orthorhombic LaRu$_{2}$B$_{2}$ (Fddd), (111)-oriented surface, top layer La, then B
functional: DFT (r2SCAN)
E$_{vac}$ − E$_{F}$: 2.88 eV

URhGa5 (P4/mmm), (001) surface, ending in half a plane of Rh over 2 Ga
functional: DFT (r2SCAN)
E$_{vac}$ − E$_{F}$: 4.45 eV

rhombohedral Sr$_{3}$MgIrO$_{6}$ (R-3c), (01-12)-oriented surface, top layer half a plane of O, then half a plane of O and SrMg
functional: DFT (r2SCAN)
E$_{vac}$ − E$_{F}$: 3.87 eV

orthorhombic Ba$_{2}$Ca$_{3}$Mg$_{2}$ (Cmmm), (110)-oriented surface, top layer Ca, then Ba
functional: DFT (r2SCAN)
E$_{vac}$ − E$_{F}$: 2.77 eV